Computed values

SiO2/GaN system (polar GaN orientations), N dangling bond (backed by three Ga) with O in place of the N (charge 0; 1.0 Å into the GaN from the interface at the N face (000-1) of GaN; nearest its centre are O at 0.0 Å, Ga at 1.9 Å and Ga at 1.9 Å) in a stack; PBEsol on HSE06 geometries (remark: atoms' shifts narrowly missed their lab check; one small model of the interface); initial-state Ga 2p binding-energy shift caused by the defect (mean over 2 atoms 1.9 Å from the defect's centre, the lower in value of 2 sorts there) 0.06 eV; initial-state Ga 2p binding-energy shift caused by the defect (one atom 1.9 Å from the defect's centre, the higher in value of 2 sorts there) 0.11 eV; initial-state N 1s binding-energy shift caused by the defect (mean over 2 atoms 2.9 Å from the defect's centre) -0.04 eV; initial-state Ga 2p binding-energy shift caused by the defect (one atom 2.9 Å from the defect's centre) -0.02 eV; initial-state N 1s binding-energy shift caused by the defect (one atom 3.0 Å from the defect's centre) -0.03 eV; initial-state O 1s binding-energy shift caused by the defect (one atom 3.0 Å from the defect's centre) -0.16 eV
non-crystalline HfO2 layer over a non-crystalline In3GaZn2O8 underlayer, O vacancy with added 2 H (charge +4; 2.1 Å into the amorphous In3GaZn2O8 from the interface; nearest its centre are H at 1.5 Å, H at 1.6 Å and O at 1.9 Å) in a stack; PBEsol on HSE06 geometries (remark: atoms' shifts narrowly missed their lab check; one small model of the interface; includes a wider rearrangement of the stack; the passivant doesn't stay bonded at the defect); initial-state Ga 2p binding-energy shift caused by the defect (one atom 3.8 Å from the defect's centre) 1.14 eV
GaN(0001)–Al2SiO5 interface structure, interstitial H (charge -1; 4.9 Å into the GaN from the interface at the N face (000-1) of GaN; nearest its centre are H at 0.0 Å, Ga at 1.8 Å and Ga at 1.8 Å) in a stack; PBEsol on HSE06 geometries (remark: atoms' shifts narrowly missed their lab check; one small model of the interface); initial-state Ga 2p binding-energy shift caused by the defect (mean over 2 atoms 1.8 Å from the defect's centre) -0.69 eV; initial-state Ga 2p binding-energy shift caused by the defect (one atom 1.9 Å from the defect's centre) -0.64 eV; initial-state N 1s binding-energy shift caused by the defect (mean over 2 atoms 2.3 Å from the defect's centre) -0.55 eV; initial-state N 1s binding-energy shift caused by the defect (mean over 3 atoms 2.4 Å from the defect's centre, the lower in value of 2 sorts there) -0.76 eV; initial-state N 1s binding-energy shift caused by the defect (one atom 2.4 Å from the defect's centre, the higher in value of 2 sorts there) -0.46 eV; initial-state Ga 2p binding-energy shift caused by the defect (one atom 2.6 Å from the defect's centre) -0.34 eV
non-crystalline HfO2 layer over a non-crystalline InGaZn4O7 underlayer, Si on Zn's site with added H (charge +3; 3.7 Å into the amorphous InGaZn4O7 from the interface; nearest its centre are H at 1.4 Å, Si at 1.4 Å and O at 1.6 Å) in a stack; PBEsol on HSE06 geometries (remark: atoms' shifts narrowly missed their lab check; one small model of the interface; includes a wider rearrangement of the stack); initial-state Ga 2p binding-energy shift caused by the defect (one atom 3.6 Å from the defect's centre) 0.69 eV; initial-state O 1s binding-energy shift caused by the defect (one atom 3.6 Å from the defect's centre) 0.58 eV; initial-state Zn 2p binding-energy shift caused by the defect (one atom 3.9 Å from the defect's centre) 0.69 eV; initial-state O 1s binding-energy shift caused by the defect (one atom 4.2 Å from the defect's centre) 0.69 eV; initial-state Zn 2p binding-energy shift caused by the defect (one atom 4.4 Å from the defect's centre) 0.52 eV